a collision-limit estimate on ωB97M(2)//PBE0-D3(BJ) gives the gas-phase reaction TeCl(OiPr) → TeCl + OiPr (remark: not checked against measurements; spin-orbit coupling is treated only roughly) an upper-bound log10 k(p→∞) at 200 °C, with k in s⁻¹ of -7.7, an upper-bound log10 k(p→∞) at 300 °C, with k in s⁻¹ of -3.2 and an upper-bound log10 k(p→∞) at 400 °C, with k in s⁻¹ of 0.0. DD-PBE0 predicts that a peroxide defect formed by hole self-trapping (charge state +2) in amorphous In-Ga-Zn-O (In:Ga:Zn = 1:3:6) (average over VBM sites, E_F at the CBM, referenced to the pristine film) (remark: a learned potential made the glass; not checked against measurements, and a related check on crystals missed) has an E_f (q = +2) of 4.91 eV. PBEsol on rescaled r2SCAN geometries (VASP) predicts that Se on Ge's site at the coherent twin boundary on (111) in Ge (Fd-3m) (charge 0) (remark: not checked against measurements) has a segregation energy at the site closest to the fault plane (negative = bound) of -0.096 eV and a segregation energy at the lowest-energy site near the fault (negative = bound) of -0.170 eV. r2SCAN+rVV10 predicts that the etch step *Hf + *OH + HF(g) + NH3(g) → *Hf-F + H2O(g) + NH3(g) (HF turning OH into H2O, with NH3 as the proton's relay) on hydroxylated monoclinic HfO2(-111) slab with surface densities of 2.3 terminal OH, 2.3 bridging OH and 2.3 H2O per nm² (1.31 nm² supercell) (remark: not checked against measurements; a better way to the gas may need less; the product is barely a minimum) has a total desorption energy of both gaseous products of 1.86 eV. PBEsol (partly with r2SCAN force constants) + T-matrix and Boltzmann transport predicts that an arsenic dopant on a tin site (AsSn) in rutile SnO2 (1×10²⁰ cm⁻³ of defects in the +1 charge state, neglecting phonon-carrier scattering) (remark: the same calculation in r2SCAN missed its lab check on dopants that give free carriers; the defect's scattering is probably a little low) has a 300 K lattice thermal conductivity k_⊥c of 28.7 W/(m·K) and a κ_L ∥ c at 300 K of 41.6 W/(m·K). LAK + Landauer transport gives the N-doped Σ7 (0001) twist grain boundary of hcp Ru (interstitial impurity, 0.75 impurity atoms per nm²) (remark: the same calculation in r2SCAN missed its lab check on pure metals' clean boundaries; the solute changed the boundary's structure; may not be converged) a segregation-induced change in GB specific resistance of -0.032 fΩ m², an AR of 0.601 fΩ m², an average probability of electron reflection of 50.4 % and a specific Landauer conductance (per unit area) of 0.8394 ×10¹⁵ S/m². rev-vdW-DF2 gives the loss of one I atom from adsorbed SiFI3 to the Ni/Si-terminated NiSi(111) surface, leaving SiFI2* and I* (remark: not checked against measurements) a ΔE_r (each adsorbed species calculated separately) of -1.80 eV. PBEsol ΔSCF on r2SCAN+rVV10 geometries gives an O atom (bonded to C and Al, and to Al of the surface) of intact adsorbed AlMe2(OiPr) on bare RuAl(110) (coverage 1.00 per nm²) (remark: not checked against measurements; at best metastable, as a reacted form is lower) a core-level O 1s binding-energy shift (relative to O bonded to C and Al in gaseous AlMe2(OiPr), after adding the adsorbate-free surface's work function) of -0.46 eV. r2SCAN with semicore states predicts that an O atom (bonded to 2 In and 1 Ga at 1.81 to 2.15 Å) in amorphous indium gallium oxide with an atomic In:Ga ratio of 2:1 (quenched, defect-free, sample ID 1) (remark: such values missed their lab check; a learned potential made the glass) has a nuclear quadrupole coupling constant C_Q of ¹⁷O of 6.15 MHz. HSE06 ΔSCF on r2SCAN+rVV10 geometries predicts that a surface Al atom (bonded to 6 O, and to Si of the adsorbate; 1.2 Å below the adsorbate-free surface's top heavy atom) beside reacted SiBr4 (split into Br3Si (on Al and O) and Br (on Al)) on bare α-Al2O3(0001) (coverage 0.73 per nm²) (remark: its lab check passed, but had no case like this; its calibration, in a metal, may not carry over; other products may be lower) has an Al 2p3/2 BE (vs. E_vac of the adsorbate-free surface, one-point calibration to experiment) of 79.05 eV. r2SCAN+rVV10 gives polar orthorhombic (Pca21) HfO2 with Al on 6.25% of the cation sites, Sc on 6.25% of the cation sites and compensating vacancies on 3.12% of the O sites (stress-free, one quasi-random Hf28Al2Sc2O62 cell) a one third of the trace of the static dielectric tensor at fixed strain of 31.0, a long-axis (a) static dielectric constant, strain-clamped of 19.6, a constant-strain static dielectric constant, b-axis component of 27.5 and a κ along the polar axis c (static, fixed strain) of 46.0. transition-state theory on ωB97M-V//r2SCAN+rVV10 predicts that bis(cyclopentadienyl)dihydridomolybdenum adsorbed on a full inhibitor layer of (dimethylamino)trimethylsilane (bound by SiMe3(NMe2) + H* → SiC3H9* + C2H7N; 2.8 per nm²), less one molecule per cell, on amorphous SiO2 with 4.1 OH per nm² (1.45 nm² cell, gas at 10 Pa) (remark: not checked against measurements; one patch of a glass that a learned potential made; the slab has a lower form; with estimated vibrations) has a log10 of the equilibrium fractional coverage by the intact molecule at 250 °C, ignoring reactions of -6.3. rev-vdW-DF2 predicts that *Ti(CH2)(CH3) → *Ti(CH3) + *CH2 on the Al-terminated (110) facet of Al3Ti (remark: this method puts whole depositions too far uphill) has a ΔE_r (each adsorbed species calculated separately) of 0.55 eV. HSE06 on r2SCAN geometries gives a Ga atom (bonded to 4 O; 3.01 Å from the defect) at interstitial H (charge -1; as H on metal; nearest metals Zn at 1.7 Å, Zn at 1.7 Å, In at 2.5 Å, Ga at 3.0 Å and Zn at 3.2 Å) in amorphous oxide with a metal composition of In:Ga:Zn = 2:1:1 (remark: such values missed their lab check; a learned potential made the glass; usually not the lowest form at this charge) a C_Q(⁷¹Ga) of 25.7 MHz. r2SCAN-D4/SMD//B3LYP-D4 predicts that F⁻-induced Ge–O bond scission in the GeO2 model cluster GeCl(OH)2-OGeH3 in water (associative alternative to the lowest reaction path identified, at 1 M etchant with 3 more explicit waters) (remark: this method missed its lab check) has a Gibbs free energy barrier at 25 °C (largest rise from the reactants or any preceding minimum) of 69.6 kJ/mol. HSE06 on r2SCAN geometries predicts that an O atom (bonded to 3 In and 1 Zn at 2.10 to 2.19 Å) in low-density non-crystalline InGaZnO4 (mass density 5.24 g/cm³) (quenched, defect-free, sample ID 2) (remark: such values missed their lab check; a learned potential made the glass) has a nuclear quadrupole coupling constant C_Q of ¹⁷O of 2.39 MHz. transition-state theory on optB88-vdW//r2SCAN+rVV10 gives the reaction SiMe3(OMe) → C4H11OSi* + H* (by C-H scission; SiMe3(OMe) = methoxytrimethylsilane) on bare Cu(111) (0.88 nm² cell, gas at 10 Pa) (remark: r2SCAN+rVV10 missed its lab check on sticking probabilities) an Arrhenius E_a of the reaction from the adsorbed state at 250 °C of 1.27 eV, a lg(k/s⁻¹) for the reaction starting from the adsorbed state, 250 °C of 0.1, a log10 k_r (reverse reaction, k_r in s⁻¹) at 250 °C of 6.9 and a log10 of the probability of reaction per gas-surface collision at 250 °C of -12.1. DLPNO-CCSD(T)/CBS//B3LYP-D4 plus ωB97M-V/SMD solvation predicts that the aqueous cleavage of the Si-Cl bond of SiH3-Cl by water (helped by HF) (3 further explicit waters, etchant at 1 mol/L, associative path) (remark: this method missed its lab check) has a Gibbs free energy barrier at 25 °C (largest rise from the reactants or any preceding minimum) of 45.1 kJ/mol and a log₁₀(k_TST/s⁻¹) per bond (25 °C, [etchant] = 1 M) of 4.9. PBEsol gives wurtzite Al0.67Sc0.33N doped with 16.7% Ga on the cation sites ((0001) film, 0% biaxial strain, one Al24Sc16Ga8N48 SQS) (remark: not checked against measurements) a static k value perpendicular to the c-axis at fixed strain of 10.30 and a c-axis static dielectric constant, strain-clamped of 13.91. ωB97M-V//PBE0-D3(BJ) gives the gas-phase reaction CH3OH → HCHO + H2 (remark: not checked against measurements) a molar reaction enthalpy at 298 K of 95.9 kJ/mol. r2SCAN+rVV10 predicts that polar orthorhombic (Pca21) HfO2 with Sc on 9.38% of the cation sites and P on 9.38% of the cation sites (stress-free, one quasi-random Hf26Sc3P3O64 cell, single domain, axis 1 the long one and 3 along the polarization as counted from fluorite) (remark: functionals disagree widely) has a clamped-ion piezoelectric stress constant e33 of 0.47 C m⁻² and an ionic contribution to the piezoelectric coefficient e33 of -1.42 C m⁻². PBE0-D3(BJ)/SMD//B3LYP-D4 gives the aqueous cleavage of the Si-O bond of Si(OH)3-OSi(OH)3 (a cluster model of SiO2) by HF2⁻ (4 further explicit waters, etchant at 1 mol/L, associative path) (remark: this method missed its lab check) a ΔG_RC relative to isolated reactants (T = 25 °C) of -16.1 kJ/mol, a ΔG_TS1 relative to the sum of the isolated reactants (Si–F bond making, T = 25 °C) of 32.9 kJ/mol, a relative Gibbs energy of the intermediate adduct (25 °C, separated reactants taken as zero) of 12.6 kJ/mol, a G(TS2) − G(separated reactants) for Si–O bond breaking with H transfer at 25 °C of 27.3 kJ/mol and a relative Gibbs energy of the post-reaction complex (25 °C, separated reactants as zero) of -16.0 kJ/mol. ωB97X-D3(BJ) gives gaseous SeI4⁺ (doublet, rearranged, cation of: selenium tetraiodide) a zero-point vibrational energy (ZPVE) of 0.068 eV and a highest harmonic frequency ω_max of 291 cm^-1. HSE06 (partly with r2SCAN force constants) + T-matrix and Boltzmann transport gives a boron dopant on an aluminum site (BAl) in wurtzite AlN (neutral defects at 1e20 cm⁻³) (remark: the same calculation in r2SCAN missed its lab check) an average phonon-defect scattering rate at 2 THz of 0.076 ns⁻¹, an average phonon-defect scattering rate at 3 THz of 0.44 ns⁻¹, an average phonon-defect scattering rate at 4 THz of 1.6 ns⁻¹, an average phonon-defect scattering rate at 6 THz of 9.6 ns⁻¹, an average phonon-defect scattering rate at 8 THz of 53 ns⁻¹ and an average phonon-defect scattering rate at 12 THz of 110 ns⁻¹. LDA + Kubo-Greenwood on PBEsol geometries gives chemical (antisite) disorder in NiSi2 (Fm-3m, no. 225) (chemical long-range order 0.74 on a scale from 0 for random to 1 for ordered, stationary atoms, mean over directions) (remark: not checked against measurements) a residual electrical resistivity of 94.6 μΩ·cm. r²SCAN gives interstitial Bi in amorphous Ta2N (starting positions at the largest voids, after relaxation, mean over sites) (remark: a learned potential made the glass) a Bi Bader charge in the transition state for the lowest-barrier migration hop of -0.86 e, a Bi Bader volume in the transition state for the lowest-barrier migration hop of 26.3 Å^3, a Bi magnetic moment at the saddle point of the easiest hop of 0.0 μB and a nearest-neighbour distance of Bi at the saddle point of the lowest-barrier hop of 2.68 Å. HSE06 (relaxed in HSE06) gives interstitial O in amorphous In-Zn oxide (In:Zn = 1:3) (at a site where it rests at charge 0 as a peroxide ion, with O bonded to Zn at 2.07 Å, In at 2.28 Å, In at 2.41 Å, and O bonded to Zn at 2.05 Å, Zn at 2.10 Å, In at 2.22 Å) (remark: a learned potential made the glass; not checked against measurements, and a related check on crystals missed; the RPA puts such levels lower in energy; one site in one model; includes a lasting rearrangement of the glass) an E_c − ε(0/-2) of 0.70 eV. ωB97X-D3(BJ) predicts that the transition state of the gas-phase reaction CH3C(O)OH + Si(OCH3)(OSiH3)3 → CH3OH + Si(OSiH3)3(OC(O)(CH3)) (singlet path; second reactant: a molecular model of a methoxy group; surface modeled: silica) has a magnitude of the imaginary vibrational frequency of 54 cm^-1 and a sum of Hirshfeld charges on the atoms of the first reactant of 0.05 e. rev-vdW-DF2 gives Pd2B (Pnnm, no. 58) a phonon cutoff frequency ν_max, excluding LO–TO splitting of 646 cm^-1, a zero-point energy of 0.048 eV/atom and a vibrational contribution to the molar entropy at 298 K, per mole of formula units of 85.9 J/(mol K). HSE06 (relaxed in HSE06) predicts that a V_O+2H complex in a-GaZnO (Ga:Zn = 1:2) (site-averaged, E_F at the CBM, relative to ½O2 and ½H2) (remark: a learned potential made the glass; not checked against measurements) has an E_f (q = +2) of 3.75 eV and an E_f (q = 0) of 3.63 eV. optB88-vdW//r2SCAN+rVV10 predicts that the reaction NH3 → NH2* + H* on clean molybdenum (110) surface (surface cell area 1.12 nm²) (remark: not checked against measurements) has a ΔE_rxn (separated reactants → adsorbed products, surface annealed) of -1.96 eV. CCSD(T)//ωB97X-D3(BJ) predicts that the electron-attachment-induced cleavage of vapor-phase PF2Br into neutral PFBr and the atomic fluorine anion (remark: not checked against measurements) has an E_th (thermochemical, 0 K) of 1.90 eV.